Calculated properties

DFT-r2SCAN gives Ta<sub>2</sub>NbN<sub>3</sub> (space group Amm2, no. 38) a unit cell dimension a of 2.882 angstrom, a lattice constant b of 2.942 angstrom, a lattice parameter c of 15.29 angstrom, a D<sub>calc</sub> of 12.73 g cm⁻³, a ⟨d<sub>NN</sub>⟩ of 2.219 angstrom and an average nearest-neighbor distance around N (CN = 6) of 2.228 angstrom.

DFT-r2SCAN gives NaCd2GaSe4 (space group I-42m) a mean high-frequency relative permittivity of 5.681 and a long-wavelength index of refraction (isotropic average) of 2.383.

SevenNet-0 (machine-learned potential) predicts that CaZnGa<sub>2</sub> (space group Cmcm, no. 63) has a lowest zone-center optical phonon frequency (negative if imaginary) of 63.93 cm^-1.

SCAN predicts that KNa<sub>2</sub>TlBrCl<sub>3</sub> (space group Pm, no. 6) (remark: doubtful: it includes the strain energy of another functional's geometry) has a ΔE<sub>mix</sub> vs. P2/m KNa<sub>2</sub>TlCl<sub>4</sub> and P2/m KNa<sub>2</sub>TlBr<sub>4</sub> of 3.647 meV/atom.

vdW-DF gives Sr2CaAl (space group P4mm) a V/N of 39.4 Å3/atom.

PET-OMAD-S (machine-learned potential) predicts that SnGeSi<sub>4</sub> (space group Imm2, no. 44) has a θ<sub>D</sub>^el of 376.0 K.

DFT-r2SCAN predicts that Ca<sub>2</sub>Zn<sub>4</sub>AlGa<sub>3</sub> (space group C222, no. 21) has a calculated band gap of 0.00 eV.

DFT-PBEsol predicts that YCuOS (space group R-3m, no. 166) has a bulk modulus of 125 GPa.

DFT-r2SCAN predicts that Ir<sub>4</sub>P<sub>4</sub>Te<sub>3</sub>S (space group R3, no. 146) (+3% biaxial (0001) strain at constant perpendicular cell length) (remark: without LO-TO splitting) has a highest phonon wavenumber at q = 0 (without LO–TO splitting) of 374 cm^-1.

SevenNet-l3i5 (machine-learned potential) gives BaSrCuZn (space group R3m, no. 160) a V/N of 37.2 Å3/atom.

SevenNet-0 (machine-learned potential) predicts that Zr4V3CrGe4 (space group C2/m) has an enthalpy of formation of -0.64 eV/atom.

DD-RSH-CAM gives BeAg2TiS4 (space group I-42m) a calculated direct band gap of 2.723 eV.